Calculated properties

## NbP (I4₁md), unsupported 0.67-nm-thick nanosheet with (100) faces, made, slab of 4 atomic layers, ordered N adlayer (2.6 atoms/nm²) on the top surface
r2SCAN meta-GGA results
remark: this method missed its lab check on elements' work functions; magnetic here, unlike the bulk, perhaps spuriously
(Φ_top + Φ_bottom)/2: 4.87 eV

## Si-N bond cleavage in Si(NH₂)₂F-N(SiH₃)₂ (silicon nitride cluster model) by HO₂⁻ in water, O-O bond of HO₂⁻ retained, associative pathway, 3 additional explicit waters, etchant concentration 1 mol/L
ωB97M-V/SMD//B3LYP-D4 results
remark: this method missed its lab check; the change with temperature is unreliable; probably overstates the barrier, as another protonated group would leave first; ωB97M-V's Si-N barriers are far below those from measured etch rates
largest free energy barrier at 80 °C measured from the reactants or any preceding minimum: 76.6 kJ/mol
log10 of the Eyring rate constant per bond (s⁻¹) at 80 °C and 1 M etchant: 1.5

## the gas-phase oxidative addition Ir(acac)(cod) + CH4 → IrH(acac)(CH3)(cod), acac: acetylacetonate, cod: 1,5-cyclooctadiene
PBE0-D3(BJ)//ωB97X-D3(BJ) results
remark: the same calculation in ωB97M-V missed its lab check on transition metals' reaction enthalpies; a species has a lower, rearranged form
enthalpy of reaction at 298 K: 57.6 kJ/mol

## amorphous In-Zn mixed oxide with a molar In-to-Zn ratio of 5:1, O atom (bonded to 3 In and 1 Zn; 3.29 Å from the defect) at an O vacancy (charge +2; the missing O was bonded to 4 In; nearest metals In at 2.3 Å, In at 2.7 Å, In at 2.7 Å, In at 2.8 Å and In at 3.4 Å)
r2SCAN meta-GGA results
remark: such values missed their lab check; a learned potential made the glass
¹⁷O quadrupolar coupling constant C_Q: 3.55 MHz
quadrupole asymmetry parameter η: 0.14

## Si, indium substitutional paired with a germanium substitutional, overall spin moment 1 μB when the defect charge is 0, 0 μB when it is -1
DD-r²SCAN results
remark: from an extrapolated curve; such barriers missed their lab check, and real ones can be far lower
electron capture barrier E_b (classical, CCD, initial charge state q = 0): 1.08 eV
classical barrier to hole trapping by the defect in charge state -1, from configuration-coordinate curves: 0.20 eV

## bare TiN(111), ending in Ti, etch step CF4(g) → CF3 (on 3 Ti) + F (on 3 Ti) (CF4 breaking its C-F bond), 0.93 nm² cell
rev-vdW-DF2//r²SCAN+rVV10 results
remark: not checked against measurements; its electronic state is in doubt; r2SCAN+rVV10's magnetism here may be an artefact
energy barrier from the adsorbed state: 0.51 eV
backward reaction barrier: 4.17 eV
maximum energy climb along the reaction path, from any state to a later one: 0.51 eV

## dissociation of adsorbed SiH₂F into adsorbed SiHF and adsorbed H on the Si-terminated (021) surface of ZrSi₂ (c < a < b setting)
harmonic transition-state theory on optB88-vdW//rev-vdW-DF2 results
remark: the same calculation in rev-vdW-DF2 missed its lab check on barriers
log10 of the rate constant of the forward reaction in s⁻¹ at 200 °C: 7.0
log10 of the rate constant of the forward reaction in s⁻¹ at 300 °C: 8.0
log10 of the rate constant of the forward reaction in s⁻¹ at 400 °C: 8.7
log10 k_b (s⁻¹ per site, unit coverages) at 300 °C: 5.9

## otherwise H-covered Ge(110), band of the Si-C stretch of CH3 bonded to Si (mixed with the wag of SiH2 bonded to C and Ge; one mode per cell) at the reacting site after the step SiH3CH3(g) → SiH2CH3* + H* (at two bonded surface atoms (bare Ge and bare Ge)), 1.4 nm² cell
r²SCAN+rVV10 results
remark: the product may have lower forms
relative weight of the specified vibration in the band: 75 %

## monoclinic ZrO₂, molybdenum on the zirconium site, charge +1, spin 1/2, about C1 symmetry, nucleus: Zr with 7 O at 2.05 to 2.27 Å, 3.43 Å from the atom with the most spin
PBEsol on HSE06 geometries results
remark: hardly checked against measurements for such a metal; the isotropic part is numerically unsure by about 3 MHz; the isotropic part lacks core polarization
⁹¹Zr isotropic hyperfine coupling constant: -18.0 MHz

## freestanding ZrO₂ membrane with (1̄11) faces and 6 cation layers, derived from the monoclinic P21/c polymorph, clean film with 2 Sm on the Zr sublattice and 1 O vacancy per cell (A = 44 Å²), Sm in the cation layer nearest the vacuum
LDA on r²SCAN+rVV10 geometries results
remark: the same calculation in r2SCAN+rVV10 missed its lab check
ΔE_seg from the slab center, negative if favorable: -1.114 eV per Sm

## MgZn7Se8 (F-43m), H on Se's site, an ordered alloy, on the 16e site with 3 Zn + 1 Mg neighbours at a mean 2.47 Å, in the growth that favours it most, with chemical potentials relative to the elements of -0.71 eV for H and -1.7 eV for Se
r²SCAN with HSE06 band edges results
remark: not checked against measurements
formation energy at the VBM for charge state +1: 0.59 eV
formation energy at the VBM for charge state 0: 3.01 eV
formation energy at the VBM for charge state -1: 4.63 eV
E_form (E_F at midgap): 1.84 eV

## ceria (CeO₂) (Fm3̄m), gold on the cerium site
r²SCAN with HSE06 band edges results
most positive stable charge state: 1 e

## aqueous cleavage of the Si-Sb bond of SiF3-SbH2 (a cluster model of antimony-doped silicon) by water, +3 explicit H2O, pure H2O, associative
DLPNO-CCSD(T)/CBS//B3LYP-D4 plus ωB97M-V/SMD solvation results
remark: this method missed its lab check
ΔG of the product complex vs. separated reactants (25 °C): -57.1 kJ/mol

## corundum (Al₂O₃), zinc on the aluminum site paired with carbon on the aluminum site, charge +1, spin 1/2, about C1 symmetry, nucleus: Zn with 5 O at 1.93 to 2.14 Å, part of the defect, 1.94 Å from the atom with the most spin
HSE06 hybrid DFT results
remark: the isotropic part lacks core polarization
⁶⁷Zn principal hyperfine coupling constant (smallest in magnitude): -11.7 MHz
⁶⁷Zn principal hyperfine coupling constant (intermediate in magnitude): -19.8 MHz
⁶⁷Zn A-tensor principal value (largest by magnitude): -22.3 MHz

## the reaction Mo(N(CH3)2)3* → Mo(N(CH3)2)2* + N(CH3)2* on Mo/Si-terminated tetragonal MoSi2(110)
RPBE//rev-vdW-DF2 results
remark: this method puts whole depositions too far uphill
energy of reaction with all species adsorbed separately: 0.07 eV

## hydroxylated (101) face of α-cristobalite (SiO₂) bearing 4.9 Q³ silanols per nm², etch step (*CH2)2(*O)SiF + HF(g) + H2O(g) → (*CH2)2SiF2 + *OH + H2O(g) (HF breaking the Si-O back bond, with H2O as the proton's relay; CH2 in place of two of the site's O neighbours), 1.63 nm² surface cell
r²SCAN+rVV10 results
remark: not checked against measurements
E_coads (both molecules before reaction, negative when bound): -1.40 eV
E_rxn (non-interacting products minus non-interacting reactants): -0.02 eV
net energy change from separated reactants to separated products at the best site located: -0.18 eV
energy of reaction from infinitely separated reactants to surface-bound products prior to desorption: -0.72 eV

## amorphous In-Ga-Zn oxide (In:Ga:Zn = 1:3:2), O atom (bonded to 2 In and 2 Ga; 3.91 Å from the defect) at an O vacancy with one H 2.1 Å away (charge -1; as H on metal; the missing O was bonded to 1 In, 1 Ga and 1 Zn; the metals nearest to the vacant site are Zn at 1.5 Å, Ga at 1.6 Å, In at 2.4 Å, Ga at 3.1 Å and Zn at 3.3 Å)
r2SCAN meta-GGA results
remark: such values missed their lab check; a learned potential made the glass; the structure isn't a minimum in HSE06; metals trap two of the electrons, and in HSE06 such forms are almost never as stable as charge +1
¹⁷O quadrupolar coupling constant C_Q: 3.69 MHz
quadrupole asymmetry parameter η: 0.79

## amorphous InGaZnO₄ with a low mass density of 5.24 g cm⁻³, O vacancy holding one H (charge -1; with two electrons trapped on metals)
r2SCAN meta-GGA results
remark: not checked against measurements; a learned potential made the glass; without the cell's charged background, about 0.2 eV higher per unit of positive charge; with the core hole its sign may differ; some sites may ionize in a larger cell; some sites include a lasting rearrangement of the glass; most sites are probably less stable than at charge +1
defect-induced change in the average initial-state 1s binding energy of the same oxygen atoms within 4 Å of the defect (mean across 30 sites): -0.07 eV
ΔBE(O 1s) (initial state, with defect minus without for the same atoms, mean over O at r ≤ 4 Å from the defect, min over 30 sites): -0.22 eV
initial-state O 1s BE shift (avg. over O within 4 Å of the defect vs. same atoms without it, max. of 30 sites): 0.24 eV

## bare, unpassivated (001) surface of the monoclinic polymorph of HfO₂, F atom (bonded to S, and to Hf of the surface) of intact adsorbed SF6, surface coverage 0.95 nm⁻²
r²SCAN on r²SCAN+rVV10 geometries results
remark: the surface is metastable, as it has a lower form
ground-state Bader charge of F: -0.70 e
Bader atomic charge q(F) in the core-hole final state, hole charge counted: -0.01 e
Bader electrons gained by the adsorbate upon core-hole creation (overestimates the charge transfer): 0.09

## (2×2) phase of fcc-site O on Ir(111) at 1/4 ML coverage, intact adsorbed InCl3, surface coverage 0.98 nm⁻²
r²SCAN on r²SCAN+rVV10 geometries results
remark: partly dissociated, with a bond stretched by over 18%
work function after adsorption: 6.27 eV

## Rh(C5H7O2)3 adsorbed on O-modified Rh(211) (5.6 O adatoms per nm²), 1.78 nm² cell, acac: acetylacetonate
rev-vdW-DF2 results
remark: this method missed its lab check on clean surfaces
adsorption energy (negative values indicate binding): -1.47 eV
adsorption energy difference from the bare surface (positive if weaker): 1.36 eV

## a single Re adatom on monolayer WS2
r²SCAN+rVV10 results
remark: this method missed its lab check on barriers; the adatom is metastable, as it's lower once it enters or rearranges the surface; assumes that the spin changes freely along the path
hopping diffusion barrier E_hop along the lowest-barrier direction: 0.623 eV

## interstitial O near the orthorhombic HfO₂(100)/amorphous SiO₂ interface, 0.1 Å into the orthorhombic HfO2 from interface 1, bonded to 1 Hf + 1 O at charge +1, bonded to 1 Hf + 1 Si at charge -2
r2SCAN meta-GGA results
remark: one site in one model; shallow levels aren't counted
stable charge state with the Fermi level at the VBM of orthorhombic HfO₂: 1 e
stable charge state with the Fermi level at the CBM of orthorhombic HfO₂: -2 e

## adsorbate-free zinc-blende ZnS(110) surface, etch step *SH + *SH → *S + H2S(g) (H2S forming from SH and a neighbouring SH; once the site has reacted with 2 HF), 1.22 nm² surface cell
r²SCAN+rVV10 results
remark: not checked against measurements; a higher saddle may lie on the way; a lower path may exist; the initial surface may have a lower form; the saddle covers only a later part of the step; the saddle covers only part of the step; the saddle may be that of another motion
backward barrier from the adsorbed product state: 1.94 eV

## diffusion of subsurface H toward the Ti(0001) surface, H coverage 1.9 nm⁻², lowest-energy subsurface site (depth ≤ 2.15 Å) → lowest-energy adsorption site, no tunneling correction
rev-vdW-DF2 + harmonic transition-state theory results
remark: this method missed its lab check; magnetic, but relaxed without spin
log10 of the rate coefficient in 1/s at 200 °C: 9.3
log10 of the rate coefficient in 1/s at 300 °C: 10.0
log10 of the rate coefficient in 1/s at 400 °C: 10.4

## HfO2/SiO2 on Si0.75Ge0.25(001) strained to Si, Si atom (bonded to 3 Si at 2.30 to 2.33 Å; 2.6 Å from the defect's centre; 4.6 Å into the Si0.75Ge0.25 from the Si0.75Ge0.25/SiO2 interface at the channel's upper face) at C on Si's site with added H (charge -1; 3.0 Å into the Si0.75Ge0.25 from the Si0.75Ge0.25/SiO2 interface at the channel's upper face) in a stack
PBEsol ΔSCF on HSE06 geometries results
remark: atoms' shifts narrowly missed their lab check; one small model of the interface; the alloy is an ordered stand-in; the frozen core made Si's shifts 12% too large in test molecules
Si 2p core-level shift (CLS) from the mean binding energy inside the Si₀.₇₅Ge₀.₂₅ in the absence of the defect: -1.16 eV
initial-state (IS) core-level shift ΔE_IS of Si 2p, with the mean binding energy inside the defect-free Si₀.₇₅Ge₀.₂₅ taken as zero: -1.25 eV
core-hole relaxation part of the Si 2p chemical shift with respect to the mean line inside the defect-free Si₀.₇₅Ge₀.₂₅: 0.09 eV

## reaction chd* → cyclo[CH₂CHCHCHCHCH]* + H* on Mo(110) precovered with 10.7 CO per nm², 1.12 nm² cell, chd: 1,3-cyclohexadiene
rev-vdW-DF2 results
remark: this method missed its lab check on clean surfaces' barriers; any barrier to entering the layer is left out
energy of the activated complex relative to the reactant in the gas phase: -0.05 eV

## GaN, strontium on the gallium site, charge 0, spin 1/2, about Cs symmetry, nucleus: Ga with 4 N at 1.94 to 2.00 Å, 4.94 Å from the atom with the most spin
HSE06 hybrid DFT results
remark: the isotropic part lacks core polarization
smallest-magnitude principal value of the ⁶⁹Ga hyperfine tensor: -4.35 MHz
⁶⁹Ga A-tensor eigenvalue of intermediate magnitude: -4.82 MHz
gallium-69 hyperfine parameter along the principal axis of strongest coupling: -4.89 MHz

## amorphous 2:1:3 indium-gallium-zinc oxide, In atom (bonded to 6 O at 2.11 to 2.24 Å), quenched sample no. 3, free of defects
HSE06 on r²SCAN geometries results
remark: such values missed their lab check, which had only other elements; a learned potential made the glass
C_Q(¹¹⁵In): -182 MHz

## reaction SiH3CH3* → CH3* + SiH3* on Si-terminated CoSi2(111) precovered with 3.4 acac per nm², 1.49 nm² cell, acac: acetylacetonate
rev-vdW-DF2 results
remark: the layer has a lower arrangement that the search missed; the surface itself rearranges; the layer rearranges into a higher form than its reference, and a lower one may exist; the barrier may be too low, as DFT didn't follow the whole path
C-Si bond length in the transition state (breaking bond): 2.54 Å
magnitude of the imaginary vibrational wavenumber at the saddle point, slab kept rigid: 572 cm-1
net Bader charge of the adsorbate at the transition state: -0.32 e
ZPE difference between transition state and initial state: -0.08 eV

## AlN, nitrogen vacancy defect paired with hafnium on the aluminum site, charge +1, spin 1/2, about Cs symmetry, nucleus: N with 4 Al at 1.86 to 1.91 Å, 4.23 Å from the atom with the most spin, mean of 2 alike
HSE06 hybrid DFT results
isotropic ¹⁴N hfcc: 2.15 MHz
dipolar hyperfine coupling T of ¹⁴N (A∥ = A_iso + 2T): 0.46 MHz
C_Q(¹⁴N): 0.28 MHz
η: 0.38
local spin population from Voronoi analysis: 0.008 electrons
s-projected spin magnetization within the atom's PAW sphere: 0.001 electrons

## YF3(010) with one added YF3 unit, reaction Y(CH3)2* + F* → YF(CH3)2(g) at the added Y atom (originally bonded to 6 F), 1.66 nm² cell
RPBE//r²SCAN+rVV10 results
remark: not checked against measurements
desorption energy of the volatile etch product: 1.37 eV